Simulation summary

crystal & case & method & result \\
\hline
an isolated pair of neutral Ti and Br atoms & lowest electronic state found & scalar-relativistic r2SCAN & E$_{HOMO}$ at R = 1.2 Å -3.13 eV; E$_{HOMO}$ at R = 1.3 Å -3.82 eV; E$_{HOMO}$ at R = 1.4 Å -3.55 eV; E$_{HOMO}$ at R = 1.5 Å -3.52 eV; E$_{HOMO}$ at R = 1.6 Å -3.59 eV; E$_{HOMO}$ at R = 1.8 Å -3.70 eV \\
Zn + Kr system (two neutral atoms in free space) & lowest-energy electronic solution found & scalar-relativistic r2SCAN & E$_{HOMO}$ at R = 0.6 Å -2.77 eV; E$_{HOMO}$ at R = 0.7 Å -2.82 eV; E$_{HOMO}$ at R = 0.8 Å -3.04 eV; E$_{HOMO}$ at R = 0.9 Å -3.32 eV; E$_{HOMO}$ at R = 1 Å -3.50 eV; E$_{HOMO}$ at R = 1.1 Å -3.60 eV \\
an isolated pair of neutral Zn and Br atoms & lowest electronic state found & scalar-relativistic r2SCAN & E$_{HOMO}$ at R = 1.2 Å -3.94 eV; E$_{HOMO}$ at R = 1.3 Å -4.22 eV; E$_{HOMO}$ at R = 1.4 Å -4.46 eV; E$_{HOMO}$ at R = 1.5 Å -4.67 eV; E$_{HOMO}$ at R = 1.6 Å -4.85 eV; E$_{HOMO}$ at R = 1.8 Å -5.20 eV \\
Rh + Tl system (two neutral atoms in free space) & lowest-energy electronic solution found & scalar-relativistic r2SCAN & E$_{HOMO}$ at R = 1.5 Å -4.04 eV; E$_{HOMO}$ at R = 1.6 Å -3.96 eV; E$_{HOMO}$ at R = 1.8 Å -3.92 eV; E$_{HOMO}$ at R = 2 Å -3.89 eV; E$_{HOMO}$ at R = 2.2 Å -4.19 eV; E$_{HOMO}$ at R = 2.4 Å -4.22 eV \\
Kr + Pt system (two neutral atoms in free space) & lowest-energy electronic solution found & scalar-relativistic r2SCAN & E$_{HOMO}$ at R = 0.35 Å -3.36 eV; E$_{HOMO}$ at R = 0.4 Å -4.19 eV; E$_{HOMO}$ at R = 0.45 Å -3.81 eV; E$_{HOMO}$ at R = 0.5 Å -3.73 eV; E$_{HOMO}$ at R = 0.6 Å -3.22 eV; E$_{HOMO}$ at R = 0.7 Å -3.26 eV \\
I + Lu system (two neutral atoms in free space) & lowest-energy electronic solution found & scalar-relativistic r2SCAN & E$_{HOMO}$ at R = 0.9 Å -3.79 eV; E$_{HOMO}$ at R = 1 Å -4.03 eV; E$_{HOMO}$ at R = 1.1 Å -3.48 eV; E$_{HOMO}$ at R = 1.2 Å -4.29 eV; E$_{HOMO}$ at R = 1.3 Å -3.94 eV; E$_{HOMO}$ at R = 1.4 Å -3.37 eV \\
Ar + Sr system (two neutral atoms in free space) & lowest-energy electronic solution found & scalar-relativistic r2SCAN & E$_{HOMO}$ at R = 0.25 Å -3.83 eV; E$_{HOMO}$ at R = 0.3 Å -3.63 eV; E$_{HOMO}$ at R = 0.35 Å -3.41 eV; E$_{HOMO}$ at R = 0.4 Å -2.97 eV; E$_{HOMO}$ at R = 0.45 Å -5.58 eV; E$_{HOMO}$ at R = 0.5 Å -5.21 eV \\
B + Na system (two neutral atoms in free space) & lowest-energy electronic solution found & scalar-relativistic r2SCAN & E$_{HOMO}$ at R = 0.25 Å -6.01 eV; E$_{HOMO}$ at R = 0.3 Å -5.63 eV; E$_{HOMO}$ at R = 0.35 Å -4.01 eV; E$_{HOMO}$ at R = 0.4 Å -3.90 eV; E$_{HOMO}$ at R = 0.45 Å -3.94 eV; E$_{HOMO}$ at R = 0.5 Å -4.06 eV \\
V + I system (two neutral atoms in free space) & lowest-energy electronic solution found & scalar-relativistic r2SCAN & E$_{HOMO}$ at R = 0.7 Å -3.27 eV; E$_{HOMO}$ at R = 0.8 Å -4.38 eV; E$_{HOMO}$ at R = 0.9 Å -4.96 eV; E$_{HOMO}$ at R = 1 Å -4.51 eV; E$_{HOMO}$ at R = 1.1 Å -4.38 eV; E$_{HOMO}$ at R = 1.2 Å -4.23 eV \\
S + Cu system (two neutral atoms in free space) & lowest-energy electronic solution found & scalar-relativistic r2SCAN & E$_{HOMO}$ at R = 0.2 Å -4.10 eV; E$_{HOMO}$ at R = 0.25 Å -3.86 eV; E$_{HOMO}$ at R = 0.3 Å -3.37 eV; E$_{HOMO}$ at R = 0.35 Å -2.31 eV; E$_{HOMO}$ at R = 0.4 Å -2.09 eV; E$_{HOMO}$ at R = 0.45 Å -1.96 eV \\
an isolated pair of neutral H and Ni atoms & lowest electronic state found & scalar-relativistic r2SCAN & E$_{HOMO}$ at R = 0.6 Å -5.86 eV; E$_{HOMO}$ at R = 0.7 Å -5.78 eV; E$_{HOMO}$ at R = 0.8 Å -5.65 eV; E$_{HOMO}$ at R = 0.9 Å -5.49 eV; E$_{HOMO}$ at R = 1 Å -5.33 eV; E$_{HOMO}$ at R = 1.1 Å -5.18 eV \\
Cl + As system (two neutral atoms in free space) & lowest-energy electronic solution found & scalar-relativistic r2SCAN & E$_{HOMO}$ at R = 1.1 Å -3.51 eV; E$_{HOMO}$ at R = 1.2 Å -3.66 eV; E$_{HOMO}$ at R = 1.3 Å -3.85 eV; E$_{HOMO}$ at R = 1.4 Å -4.08 eV; E$_{HOMO}$ at R = 1.5 Å -4.32 eV; E$_{HOMO}$ at R = 1.6 Å -4.58 eV \\
Mn + In system (two neutral atoms in free space) & lowest-energy electronic solution found & scalar-relativistic r2SCAN & E$_{HOMO}$ at R = 1.3 Å -4.38 eV; E$_{HOMO}$ at R = 1.4 Å -4.11 eV; E$_{HOMO}$ at R = 1.5 Å -4.22 eV; E$_{HOMO}$ at R = 1.6 Å -4.33 eV; E$_{HOMO}$ at R = 1.8 Å -4.31 eV; E$_{HOMO}$ at R = 2 Å -4.03 eV \\
V + Ag system (two neutral atoms in free space) & lowest-energy electronic solution found & scalar-relativistic r2SCAN & E$_{HOMO}$ at R = 1.2 Å -4.06 eV; E$_{HOMO}$ at R = 1.3 Å -3.93 eV; E$_{HOMO}$ at R = 1.4 Å -3.68 eV; E$_{HOMO}$ at R = 1.5 Å -3.79 eV; E$_{HOMO}$ at R = 1.6 Å -3.75 eV; E$_{HOMO}$ at R = 1.8 Å -3.63 eV \\
S + Zr system (two neutral atoms in free space) & lowest-energy electronic solution found & scalar-relativistic r2SCAN & E$_{HOMO}$ at R = 0.5 Å -5.08 eV; E$_{HOMO}$ at R = 0.6 Å -4.93 eV; E$_{HOMO}$ at R = 0.7 Å -5.33 eV; E$_{HOMO}$ at R = 0.8 Å -4.39 eV; E$_{HOMO}$ at R = 0.9 Å -3.04 eV; E$_{HOMO}$ at R = 1 Å -3.20 eV \\
Li + In system (two neutral atoms in free space) & lowest-energy electronic solution found & scalar-relativistic r2SCAN & E$_{HOMO}$ at R = 0.35 Å -5.69 eV; E$_{HOMO}$ at R = 0.4 Å -5.78 eV; E$_{HOMO}$ at R = 0.45 Å -5.86 eV; E$_{HOMO}$ at R = 0.5 Å -5.91 eV; E$_{HOMO}$ at R = 0.6 Å -5.80 eV; E$_{HOMO}$ at R = 0.7 Å -5.43 eV \\
Al + Mo system (two neutral atoms in free space) & lowest-energy electronic solution found & scalar-relativistic r2SCAN & E$_{HOMO}$ at R = 1.1 Å -3.51 eV; E$_{HOMO}$ at R = 1.2 Å -3.73 eV; E$_{HOMO}$ at R = 1.3 Å -3.94 eV; E$_{HOMO}$ at R = 1.4 Å -4.26 eV; E$_{HOMO}$ at R = 1.5 Å -4.20 eV; E$_{HOMO}$ at R = 1.6 Å -4.04 eV \\
N + Re system (two neutral atoms in free space) & lowest-energy electronic solution found & scalar-relativistic r2SCAN & E$_{HOMO}$ at R = 1.1 Å -3.88 eV; E$_{HOMO}$ at R = 1.2 Å -3.82 eV; E$_{HOMO}$ at R = 1.3 Å -5.40 eV; E$_{HOMO}$ at R = 1.4 Å -5.64 eV; E$_{HOMO}$ at R = 1.5 Å -5.83 eV \\
As + Se system (two neutral atoms in free space) & lowest-energy electronic solution found & scalar-relativistic r2SCAN & E$_{HOMO}$ at R = 0.25 Å -2.72 eV; E$_{HOMO}$ at R = 0.3 Å -2.21 eV; E$_{HOMO}$ at R = 0.35 Å -3.11 eV; E$_{HOMO}$ at R = 0.4 Å -5.70 eV; E$_{HOMO}$ at R = 0.45 Å -3.67 eV; E$_{HOMO}$ at R = 0.5 Å -2.74 eV \\
Ga + Sb system (two neutral atoms in free space) & lowest-energy electronic solution found & scalar-relativistic r2SCAN & E$_{HOMO}$ at R = 1.3 Å -6.76 eV; E$_{HOMO}$ at R = 1.4 Å -6.52 eV; E$_{HOMO}$ at R = 1.5 Å -6.30 eV; E$_{HOMO}$ at R = 1.6 Å -6.11 eV; E$_{HOMO}$ at R = 1.8 Å -5.75 eV; E$_{HOMO}$ at R = 2 Å -5.45 eV \\
Re + Hg system (two neutral atoms in free space) & lowest-energy electronic solution found & scalar-relativistic r2SCAN & E$_{HOMO}$ at R = 0.45 Å -3.40 eV; E$_{HOMO}$ at R = 0.5 Å -3.87 eV; E$_{HOMO}$ at R = 0.6 Å -4.37 eV; E$_{HOMO}$ at R = 0.7 Å -4.92 eV; E$_{HOMO}$ at R = 0.8 Å -4.77 eV; E$_{HOMO}$ at R = 0.9 Å -4.78 eV \\
H + Fe system (two neutral atoms in free space) & lowest-energy electronic solution found & scalar-relativistic r2SCAN & E$_{HOMO}$ at R = 0.25 Å -3.52 eV; E$_{HOMO}$ at R = 0.3 Å -3.53 eV; E$_{HOMO}$ at R = 0.35 Å -3.47 eV; E$_{HOMO}$ at R = 0.4 Å -3.37 eV; E$_{HOMO}$ at R = 0.45 Å -3.25 eV; E$_{HOMO}$ at R = 0.5 Å -5.18 eV \\
He + Sb system (two neutral atoms in free space) & lowest-energy electronic solution found & scalar-relativistic r2SCAN & E$_{HOMO}$ at R = 0.8 Å -5.31 eV; E$_{HOMO}$ at R = 0.9 Å -5.12 eV; E$_{HOMO}$ at R = 1 Å -4.98 eV; E$_{HOMO}$ at R = 1.1 Å -4.86 eV; E$_{HOMO}$ at R = 1.2 Å -4.76 eV; E$_{HOMO}$ at R = 1.3 Å -4.67 eV \\
Co + Ge system (two neutral atoms in free space) & lowest-energy electronic solution found & scalar-relativistic r2SCAN & E$_{HOMO}$ at R = 2 Å -4.87 eV \\